* YLu3Co4C4 (I-42m): r2SCAN average volume per atom 14 A^3/atom